Relaxed structures from a DFT study of these cases:
- triethylaluminium adsorbed on a full inhibitor layer of butanethiol (bound by BuSH → C4H9S* + ½ H2; 6.1 per nm²) on bare Cu(111)
- the reaction [C4H9S]* + AlEt3 → Et* + [C4H9S]AlEt2 (AlEt3 = triethylaluminium) at a full inhibitor layer of butanethiol (bound by BuSH → C4H9S* + ½ H2; 6.1 per nm²) on bare Cu(111)
- the reaction AlEt3 → AlEt2* + Et* (AlEt3 = triethylaluminium) at a full inhibitor layer of butanethiol (bound by BuSH → C4H9S* + ½ H2; 6.1 per nm²) on bare Cu(111)
- the reaction AlEt3 → C6H14Al* + H* (by C-H scission; AlEt3 = triethylaluminium) at a full inhibitor layer of butanethiol (bound by BuSH → C4H9S* + ½ H2; 6.1 per nm²) on bare Cu(111)
- triethylaluminium adsorbed on a full inhibitor layer of butanethiol (bound by BuSH → C4H9S* + ½ H2; 6.1 per nm²), less one molecule per cell, on bare Cu(111)
- the reaction [C4H9S]* + AlEt3 → Et* + [C4H9S]AlEt2 (AlEt3 = triethylaluminium) at a full inhibitor layer of butanethiol (bound by BuSH → C4H9S* + ½ H2; 6.1 per nm²), less one molecule per cell, on bare Cu(111)
- the reaction AlEt3 → AlEt2* + Et* (AlEt3 = triethylaluminium) at a full inhibitor layer of butanethiol (bound by BuSH → C4H9S* + ½ H2; 6.1 per nm²), less one molecule per cell, on bare Cu(111)
- the reaction AlEt3 → C6H14Al* + H* (by C-H scission; AlEt3 = triethylaluminium) at a full inhibitor layer of butanethiol (bound by BuSH → C4H9S* + ½ H2; 6.1 per nm²), less one molecule per cell, on bare Cu(111)

They can include metastable forms and reference structures, such as a clean host or a free molecule. Learned potentials proposed many of the starting structures, and made any amorphous part.

A slab (AlC38Cu108H87S8), relaxed in r2SCAN+rVV10 with the first 54 atoms held:
242
Lattice="13.0813 0 0 -6.5407 11.3288 0 0 0 30" pbc="T T F"
Cu 2.907 0 6
Cu 7.267 0 6
Cu 11.628 0 6
Cu 0.727 1.259 6
Cu 5.087 1.259 6
Cu 9.448 1.259 6
Cu -1.454 2.518 6
Cu 2.907 2.518 6
Cu 7.267 2.518 6
Cu 0.727 3.776 6
Cu 5.087 3.776 6
Cu 9.448 3.776 6
Cu -1.454 5.035 6
Cu 2.907 5.035 6
Cu 7.267 5.035 6
Cu -3.634 6.294 6
Cu 0.727 6.294 6
Cu 5.087 6.294 6
Cu -1.454 7.553 6
Cu 2.907 7.553 6
Cu 7.267 7.553 6
Cu -3.634 8.811 6
Cu 0.727 8.811 6
Cu 5.087 8.811 6
Cu -5.814 10.07 6
Cu -1.453 10.07 6
Cu 2.907 10.07 6
Cu 1.454 0 8.056
Cu 5.814 0 8.056
Cu 10.174 0 8.056
Cu -0.727 1.259 8.056
Cu 3.634 1.259 8.056
Cu 7.994 1.259 8.056
Cu 1.454 2.518 8.056
Cu 5.814 2.518 8.056
Cu 10.174 2.518 8.056
Cu -0.727 3.776 8.056
Cu 3.634 3.776 8.056
Cu 7.994 3.776 8.056
Cu -2.907 5.035 8.056
Cu 1.454 5.035 8.056
Cu 5.814 5.035 8.056
Cu -0.727 6.294 8.056
Cu 3.634 6.294 8.056
Cu 7.994 6.294 8.056
Cu -2.907 7.553 8.056
Cu 1.454 7.553 8.056
Cu 5.814 7.553 8.056
Cu -5.087 8.811 8.056
Cu -0.727 8.811 8.056
Cu 3.634 8.811 8.056
Cu -2.907 10.07 8.056
Cu 1.454 10.07 8.056
Cu 5.814 10.07 8.056
Cu 2.161 1.243 10.119
Cu 6.532 1.242 10.11
Cu 10.873 1.255 10.114
Cu -0.016 2.51 10.095
Cu 4.356 2.524 10.091
Cu 8.706 2.516 10.086
Cu 2.177 3.748 10.105
Cu 6.545 3.756 10.117
Cu 10.9 3.766 10.137
Cu -0.009 5.037 10.136
Cu 4.369 5.03 10.088
Cu 8.694 5.03 10.109
Cu -2.179 6.284 10.107
Cu 2.152 6.288 10.092
Cu 6.544 6.289 10.094
Cu -4.348 7.53 10.105
Cu 0.009 7.509 10.123
Cu 4.357 7.549 10.075
Cu -2.186 8.786 10.143
Cu 2.164 8.803 10.131
Cu 6.54 8.809 10.123
Cu -4.357 10.068 10.123
Cu -0.002 10.056 10.093
Cu 4.35 10.062 10.076
Cu -2.191 11.296 10.096
Cu 2.176 11.307 10.094
Cu 6.541 11.312 10.119
Cu 0.732 1.283 12.148
Cu 5.075 1.254 12.082
Cu 9.404 1.258 12.139
Cu 9.368 3.739 12.111
Cu 0.73 3.764 12.119
Cu 2.946 5.01 12.08
Cu 5.098 6.364 12.095
Cu 2.904 7.514 12.127
Cu 7.289 7.508 12.119
Cu 0.721 8.764 12.146
Cu 5.105 8.823 12.131
Cu -1.456 10.119 12.144
Cu 2.888 10.1 12.143
Cu 0.717 11.269 12.146
Cu 5.03 11.296 12.094
Cu 7.236 2.531 12.171
Cu 11.593 2.528 12.188
Cu 2.913 2.566 12.169
Cu 5.08 3.724 12.157
Cu -1.388 5.035 12.182
Cu 7.243 5.038 12.19
Cu -3.62 6.269 12.159
Cu -1.416 7.476 12.158
Cu -3.612 8.789 12.175
Cu -5.821 10.119 12.186
Cu -3.612 11.318 12.177
Cu 0.772 6.163 12.493
H 2.387 6.263 13.019
S -0.672 1.284 13.923
S 10.162 4.916 13.904
S 5.677 5.013 13.912
S -5.087 8.866 13.94
S -0.791 8.877 13.915
S 3.703 8.922 13.919
S 7.871 1.233 13.962
S 2.976 1.306 14.026
H -0.193 4.632 14.547
C 0.479 5.48 14.455
H 5.224 1.907 14.739
H -0.099 6.368 14.728
H 9.827 2.17 15.038
H 2.316 4.422 14.955
H 4.851 0.216 15.07
H 9.813 0.396 15.131
C 4.455 1.234 15.123
H 2.452 6.138 15.092
H 0.957 9.987 15.143
H 0.75 2.771 15.159
H -3.937 10.492 15.248
C 9.205 1.297 15.252
H 7.526 4.282 15.285
C 1.746 5.309 15.269
H 8.869 6.392 15.31
H 1.086 8.226 15.29
H 5.534 8.306 15.341
H -3.12 8.922 15.322
C 0.392 9.07 15.327
H 5.285 10.06 15.336
C -0.164 2.237 15.421
C -3.229 5.93 15.42
H -2.472 6.719 15.416
C 4.78 9.093 15.412
C -4.089 9.419 15.397
C 6.472 4.475 15.491
H -0.965 2.957 15.615
H 5.996 3.526 15.745
H 0.872 0.631 16.384
H 6.895 6.369 16.417
C 4.021 1.601 16.533
H 3.685 2.644 16.54
H 5.225 5.865 16.547
C 0.064 1.333 16.613
C 8.553 1.376 16.617
H 9.212 4.251 16.598
C 6.255 5.498 16.595
C -0.394 9.12 16.62
H -1.091 9.963 16.58
H 7.831 0.558 16.715
H 7.965 2.297 16.679
H -2.15 4.561 16.657
C 9.954 5.055 16.656
H 3.422 8.002 16.662
H -1.024 8.226 16.691
C 3.944 8.968 16.671
C -4.771 9.129 16.719
H 3.161 9.735 16.67
H 12.247 0.737 16.804
H 3.142 1.003 16.798
H 8.06 8.066 16.787
H 7.363 9.674 16.779
Al 1.578 5.289 17.238
H 5.55 0.397 17.441
H 5.93 2.091 17.397
C 5.113 1.39 17.576
H 10.151 0.428 17.711
H 10.221 2.181 17.721
H 1.333 2.709 17.675
H -0.459 6.673 17.694
C 9.532 1.33 17.784
H 3.818 4.282 17.787
H -2.909 9.01 17.782
H 1.148 10.094 17.76
H -3.645 10.588 17.816
C 0.404 2.143 17.862
C -3.322 5.844 17.946
H 8.794 6.351 17.901
H 5.558 8.307 17.925
H 1.141 8.357 17.924
C 4.783 9.08 17.94
C 0.482 9.232 17.862
C -3.87 9.519 17.889
H 5.316 10.038 17.937
H -0.388 2.878 18.039
H 7.519 4.425 17.952
C 6.535 4.898 17.972
H -0.788 5.007 17.958
H -2.569 6.636 18.003
H 3.783 5.973 18.11
H 5.823 4.091 18.161
C -0.054 5.783 18.184
C 3.215 5.048 18.285
H 7.106 6.761 18.937
H 1.399 0.566 18.964
C 4.611 1.536 19.005
C 0.588 1.283 19.103
C 8.804 1.343 19.124
C 6.467 5.897 19.119
C -0.331 9.36 19.143
H -0.945 10.263 19.13
H 8.177 0.453 19.236
H 3.871 0.767 19.243
H 8.143 2.21 19.201
H 4.135 2.504 19.16
H 9.057 4.211 19.196
C 9.826 4.984 19.201
H 3.417 8.008 19.245
C 3.955 8.96 19.212
H -0.324 0.717 19.315
H -2.292 4.479 19.29
H 5.454 6.271 19.262
H -1.002 8.508 19.269
C -4.454 9.206 19.26
H 3.211 9.759 19.275
H -4.471 8.13 19.443
H -5.479 9.574 19.353
H 5.427 1.445 19.727
C 0.015 5.993 19.698
C 3.149 4.777 19.79
H 9.498 1.374 19.966
H 0.821 1.886 19.982
H 2.506 3.925 20.027
H 0.758 6.746 19.972
H 0.314 9.405 20.024
H 6.787 5.44 20.059
H 9.684 5.585 20.102
H -0.941 6.323 20.118
H 4.583 9.016 20.104
H -3.86 9.662 20.056
H 4.135 4.561 20.217
H 0.291 5.072 20.216
H 2.746 5.633 20.333

A slab (AlC38Cu108H87S8), relaxed in r2SCAN+rVV10 with the first 54 atoms held:
242
Lattice="13.0813 0 0 -6.5407 11.3288 0 0 0 30" pbc="T T F"
Cu 2.907 0 6
Cu 7.267 0 6
Cu 11.628 0 6
Cu 0.727 1.259 6
Cu 5.087 1.259 6
Cu 9.448 1.259 6
Cu -1.454 2.518 6
Cu 2.907 2.518 6
Cu 7.267 2.518 6
Cu 0.727 3.776 6
Cu 5.087 3.776 6
Cu 9.448 3.776 6
Cu -1.454 5.035 6
Cu 2.907 5.035 6
Cu 7.267 5.035 6
Cu -3.634 6.294 6
Cu 0.727 6.294 6
Cu 5.087 6.294 6
Cu -1.454 7.553 6
Cu 2.907 7.553 6
Cu 7.267 7.553 6
Cu -3.634 8.811 6
Cu 0.727 8.811 6
Cu 5.087 8.811 6
Cu -5.814 10.07 6
Cu -1.453 10.07 6
Cu 2.907 10.07 6
Cu 1.454 0 8.056
Cu 5.814 0 8.056
Cu 10.174 0 8.056
Cu -0.727 1.259 8.056
Cu 3.634 1.259 8.056
Cu 7.994 1.259 8.056
Cu 1.454 2.518 8.056
Cu 5.814 2.518 8.056
Cu 10.174 2.518 8.056
Cu -0.727 3.776 8.056
Cu 3.634 3.776 8.056
Cu 7.994 3.776 8.056
Cu -2.907 5.035 8.056
Cu 1.454 5.035 8.056
Cu 5.814 5.035 8.056
Cu -0.727 6.294 8.056
Cu 3.634 6.294 8.056
Cu 7.994 6.294 8.056
Cu -2.907 7.553 8.056
Cu 1.454 7.553 8.056
Cu 5.814 7.553 8.056
Cu -5.087 8.811 8.056
Cu -0.727 8.811 8.056
Cu 3.634 8.811 8.056
Cu -2.907 10.07 8.056
Cu 1.454 10.07 8.056
Cu 5.814 10.07 8.056
Cu 2.167 6.276 10.049
Cu 2.159 1.236 10.113
Cu 6.539 1.239 10.113
Cu 10.881 1.253 10.111
Cu 0 2.52 10.123
Cu 4.355 2.51 10.086
Cu 8.708 2.508 10.096
Cu 2.18 3.749 10.125
Cu 6.539 3.752 10.104
Cu 10.892 3.753 10.115
Cu -0.019 5.015 10.1
Cu 4.352 5.005 10.095
Cu 8.695 5.025 10.102
Cu -2.188 6.292 10.094
Cu 6.525 6.286 10.096
Cu 0.005 7.515 10.106
Cu 8.717 7.53 10.128
Cu 4.372 7.56 10.066
Cu -2.18 8.79 10.119
Cu 2.148 8.814 10.124
Cu 6.519 8.803 10.104
Cu -4.359 10.058 10.098
Cu -0.003 10.063 10.095
Cu 4.345 10.06 10.102
Cu -2.183 11.291 10.091
Cu 2.189 11.298 10.111
Cu 6.545 11.31 10.115
Cu 5.089 1.242 12.089
Cu 9.433 1.245 12.148
Cu 9.369 3.746 12.121
Cu -1.425 5.048 12.105
Cu 7.246 5.05 12.14
Cu 5.043 6.344 12.116
Cu -1.418 7.49 12.148
Cu 7.203 7.513 12.133
Cu 2.874 7.562 12.058
Cu -3.549 8.807 12.142
Cu -5.799 10.066 12.145
Cu -3.597 11.284 12.143
Cu 0.741 11.263 12.148
Cu 5.061 11.306 12.09
Cu 0.743 1.275 12.161
Cu 2.922 2.535 12.153
Cu 7.237 2.542 12.17
Cu 11.603 2.552 12.168
Cu 5.07 3.709 12.153
Cu 0.755 3.824 12.207
Cu 2.895 5.025 12.158
Cu 0.765 6.252 12.155
Cu 9.449 6.274 12.167
Cu 0.702 8.766 12.178
Cu 5.088 8.83 12.179
Cu 2.881 10.027 12.236
Cu -1.414 10.115 12.156
H 3.568 6.365 12.944
S 7.926 1.261 13.94
S -0.682 1.37 13.922
S -2.789 4.885 13.906
S 5.852 4.898 13.921
S -5.003 8.713 13.86
S 2.98 1.23 13.989
C 1.01 5.066 14.012
S -1.012 8.844 13.984
S 4.132 9.554 14.113
H 0.64 6.096 14.181
H 0.145 4.455 14.287
H 3.074 5.403 14.67
H 2.777 7.633 14.655
H 2.578 3.755 14.771
H 5.173 0.613 14.86
C 2.206 4.777 14.917
H 4.484 7.343 15
H 4.817 2.34 15.055
C 3.672 8.069 15.104
H 0.86 9.888 15.114
H 9.805 0.526 15.246
C 4.406 1.334 15.155
H 9.722 2.302 15.172
H 7.796 4.223 15.19
H -4.972 10.709 15.171
C 9.141 1.39 15.335
H 0.82 2.619 15.307
H 9.125 6.477 15.298
C 6.75 4.387 15.448
C -3.021 5.929 15.416
H -2.204 6.656 15.407
H 0.815 8.136 15.393
C 0.209 9.045 15.362
C -5.353 9.705 15.376
C -0.208 2.283 15.457
H -0.875 3.148 15.511
H 6.64 9.75 15.459
H 6.317 3.428 15.738
H 7.194 6.291 16.334
H -3.601 9.03 16.415
C 6.542 5.434 16.53
H 5.521 5.819 16.451
H 3.509 0.038 16.598
H 0.378 0.585 16.621
C 3.873 1.069 16.552
H 9.251 4.345 16.624
C 3.42 8.427 16.554
C -4.683 9.082 16.589
H 2.653 9.204 16.602
H -1.152 10.154 16.591
H 7.697 0.553 16.667
C -0.315 1.423 16.699
C 8.389 1.401 16.652
H 2.993 1.706 16.719
H 7.765 2.296 16.718
H -2.096 4.444 16.651
C 10.08 5.057 16.657
H 8.059 8.048 16.703
C -0.538 9.252 16.673
H 11.763 0.996 16.771
Al 1.917 5.051 16.848
H -1.244 8.426 16.819
H 4.986 9.831 16.948
H 0.032 6.759 17.056
H 2.984 7.544 17.054
H 5.45 8.161 17.219
H -0.517 5.152 17.332
C 4.631 8.878 17.354
H 5.337 2.293 17.544
H 5.7 0.595 17.599
H 3.856 3.689 17.639
C 0.294 5.84 17.588
C 4.877 1.309 17.672
H 9.894 0.418 17.834
H 10.017 2.167 17.836
H 4.15 5.379 17.758
H 1.066 10.193 17.765
H -4.688 10.891 17.754
C 9.3 1.338 17.872
H 1.007 2.64 17.898
C 6.767 4.905 17.944
C -3.068 5.874 17.942
H -2.279 6.632 17.927
H 1.023 8.459 17.915
C 0.387 9.344 17.886
C -4.967 9.842 17.882
C -0.018 2.236 17.958
H -0.685 3.103 17.987
H 7.77 4.484 18.022
C 3.413 4.612 18.027
H 9.071 6.424 17.965
H 6.077 4.078 18.13
H 7.038 9.84 18.076
H 7.151 6.866 18.792
C 4.303 9.028 18.834
H -3.143 9.259 18.888
C 4.22 1.217 19.042
C 6.566 5.971 19.012
H 3.503 9.758 18.987
H 3.408 1.941 19.131
C 0.322 6.063 19.103
H 5.521 6.28 19.071
C -4.218 9.274 19.079
H 3.791 0.227 19.206
C 8.517 1.395 19.179
H 7.912 2.304 19.231
H -1.971 4.508 19.222
C 10.147 5.022 19.198
C -0.349 9.466 19.211
H 7.834 0.547 19.268
H 0.553 0.627 19.305
H 11.913 1.009 19.32
C -0.168 1.444 19.251
H 9.369 4.257 19.251
H 3.959 8.079 19.256
H -4.521 8.25 19.3
H -0.932 10.385 19.266
H 1.124 6.743 19.4
H -1.033 8.628 19.355
H 5.168 9.354 19.415
H -0.611 6.482 19.489
C 3.305 4.556 19.552
H 0.495 5.126 19.638
H 4.931 1.413 19.848
H 2.526 3.869 19.89
H 9.18 1.383 20.046
H 4.242 4.231 20.018
H 3.06 5.534 19.971
H 6.862 5.611 20
H 0.351 9.464 20.049
H -4.39 9.87 19.978
H -0.019 2.082 20.125
H -3.006 5.631 20.102

A slab (C32Cu108H72S8), relaxed in r2SCAN+rVV10 with the first 54 atoms held:
220
Lattice="13.0813 0 0 -6.5407 11.3288 0 0 0 27.5" pbc="T T F"
Cu 2.907 0 6
Cu 7.267 0 6
Cu 11.628 0 6
Cu 0.727 1.259 6
Cu 5.087 1.259 6
Cu 9.448 1.259 6
Cu -1.454 2.518 6
Cu 2.907 2.518 6
Cu 7.267 2.518 6
Cu 0.727 3.776 6
Cu 5.087 3.776 6
Cu 9.448 3.776 6
Cu -1.454 5.035 6
Cu 2.907 5.035 6
Cu 7.267 5.035 6
Cu -3.634 6.294 6
Cu 0.727 6.294 6
Cu 5.087 6.294 6
Cu -1.454 7.553 6
Cu 2.907 7.553 6
Cu 7.267 7.553 6
Cu -3.634 8.811 6
Cu 0.727 8.811 6
Cu 5.087 8.811 6
Cu -5.814 10.07 6
Cu -1.453 10.07 6
Cu 2.907 10.07 6
Cu 1.454 0 8.055
Cu 5.814 0 8.055
Cu 10.174 0 8.055
Cu -0.727 1.259 8.055
Cu 3.634 1.259 8.055
Cu 7.994 1.259 8.055
Cu 1.454 2.518 8.055
Cu 5.814 2.518 8.055
Cu 10.174 2.518 8.055
Cu -0.727 3.776 8.055
Cu 3.634 3.776 8.055
Cu 7.994 3.776 8.055
Cu -2.907 5.035 8.055
Cu 1.454 5.035 8.055
Cu 5.814 5.035 8.055
Cu -0.727 6.294 8.055
Cu 3.634 6.294 8.055
Cu 7.994 6.294 8.055
Cu -2.907 7.553 8.055
Cu 1.454 7.553 8.055
Cu 5.814 7.553 8.055
Cu -5.087 8.811 8.055
Cu -0.727 8.811 8.055
Cu 3.634 8.811 8.055
Cu -2.907 10.07 8.055
Cu 1.454 10.07 8.055
Cu 5.814 10.07 8.055
Cu 6.531 1.243 10.133
Cu 2.169 1.251 10.136
Cu 10.886 1.26 10.113
Cu -0.008 2.499 10.089
Cu 4.362 2.52 10.09
Cu 8.708 2.508 10.08
Cu 2.187 3.747 10.095
Cu 6.543 3.757 10.103
Cu 10.9 3.755 10.124
Cu -0.032 5.024 10.102
Cu 4.368 5.029 10.097
Cu 8.697 5.03 10.115
Cu -2.192 6.286 10.114
Cu 2.179 6.295 10.063
Cu 6.54 6.303 10.101
Cu -0.014 7.541 10.082
Cu 4.369 7.549 10.112
Cu 8.715 7.543 10.131
Cu -2.183 8.793 10.133
Cu 2.147 8.816 10.124
Cu 6.516 8.812 10.104
Cu -4.349 10.073 10.107
Cu 0.005 10.069 10.101
Cu 4.345 10.063 10.087
Cu -6.523 11.31 10.12
Cu -2.182 11.308 10.091
Cu 2.185 11.299 10.108
Cu 9.458 1.24 12.127
Cu 5.073 1.273 12.131
Cu 5.09 3.74 12.134
Cu 9.408 3.738 12.098
Cu 0.746 3.781 12.079
Cu 2.894 5.058 12.088
Cu 0.762 6.258 12.098
Cu 2.865 7.525 12.093
Cu 7.199 7.55 12.146
Cu -1.412 10.15 12.13
Cu 5.086 11.311 12.074
Cu 0.744 1.25 12.188
Cu 11.624 2.51 12.192
Cu 2.92 2.6 12.174
Cu 7.263 2.554 12.166
Cu -1.39 5.012 12.183
Cu 7.227 5.053 12.154
Cu 9.412 6.31 12.166
Cu 5.045 6.356 12.155
Cu -1.423 7.463 12.161
Cu -3.558 8.837 12.163
Cu 0.701 8.763 12.188
Cu 5.074 8.836 12.177
Cu 2.869 10.025 12.214
Cu -5.791 10.061 12.157
Cu -3.602 11.31 12.164
Cu 0.748 11.286 12.162
S 7.999 1.311 13.934
S 5.597 5.031 13.931
S -2.853 5.11 13.902
S -4.966 8.658 13.924
S -0.975 8.866 13.916
S 3.333 1.308 13.988
S -0.394 1.821 14.069
S 4.094 9.576 14.082
H 1.309 3.5 14.497
H 2.87 7.543 14.593
H -0.324 4.101 14.847
H 5.304 2.331 14.933
H 5.387 0.564 15.027
H 10.049 0.686 15.044
H 9.822 2.447 15.035
C 0.353 3.25 14.97
H 4.583 7.404 14.974
H -4.935 10.815 15.007
H 7.517 5.858 15.139
C 3.714 8.057 15.069
C 4.74 1.43 15.184
C 9.329 1.489 15.216
H 0.873 9.757 15.191
H 6.599 9.975 15.247
H 7.347 4.094 15.295
C 6.809 5.047 15.331
H -1.417 6.419 15.313
C -5.395 9.859 15.267
C -2.436 6.048 15.442
H 0.706 8.001 15.405
C 0.161 8.948 15.374
H -3.113 6.908 15.471
C 0.569 2.918 16.433
H 1.217 2.038 16.51
C 3.416 8.379 16.52
C 8.717 1.407 16.597
C 4.201 1.485 16.602
H -1.873 4.325 16.588
C 6.061 5.247 16.638
H 5.508 6.19 16.595
H 2.554 9.048 16.578
H -3.804 9.204 16.551
C -0.665 9.165 16.633
C -4.892 9.336 16.6
H -1.198 10.118 16.552
H 8.145 0.475 16.686
H 7.994 2.22 16.726
H 3.517 2.336 16.698
H 2.16 4.336 16.706
H 9.505 4.72 16.682
C -2.575 5.162 16.663
H -1.437 8.392 16.692
H 3.604 0.586 16.797
H 5.307 4.459 16.756
H 7.765 8.342 16.789
H 4.833 9.955 16.804
H -0.385 2.64 16.9
H 0.569 4.984 17.046
H 3.116 7.442 17.014
C 1.198 4.093 17.175
H 5.461 8.369 17.199
C 4.572 9.006 17.284
H 5.941 2.459 17.406
H 10.458 0.64 17.604
H 5.959 0.722 17.585
C 5.307 1.599 17.646
H 10.347 2.388 17.6
H -4.742 11.23 17.617
C 9.756 1.474 17.711
H 7.774 6.014 17.686
H 6.769 10.483 17.746
C 6.99 5.265 17.847
C -5.241 10.267 17.76
H 7.503 4.299 17.926
C 0.163 9.143 17.915
H 0.919 9.935 17.877
C -2.325 5.925 17.961
H -1.305 6.329 17.952
H -2.995 6.792 18.007
H 0.717 8.2 17.976
C 1.395 3.807 18.657
C 4.232 9.236 18.75
H 1.976 2.893 18.799
H 3.357 9.884 18.848
C 9.106 1.444 19.089
C 4.765 1.75 19.061
C 6.25 5.566 19.144
H 5.76 6.542 19.091
H -3.774 9.454 19.134
C -4.846 9.669 19.103
H -1.258 10.255 19.118
H 8.503 0.54 19.22
H 8.439 2.3 19.223
H 4.214 2.687 19.168
H 0.436 3.663 19.16
H -1.861 4.184 19.167
H 1.92 4.62 19.163
H 9.532 4.68 19.245
C -2.523 5.053 19.193
H -1.422 8.504 19.248
C -0.698 9.318 19.159
H 4.076 0.937 19.312
H 5.479 4.817 19.338
H 3.998 8.294 19.252
H 7.705 8.729 19.281
H 5.056 9.708 19.29
H 5.569 1.748 19.8
H 9.849 1.47 19.889
H -5.075 10.343 19.931
H 6.928 5.578 20
H -2.318 5.602 20.114
H -0.093 9.329 20.067
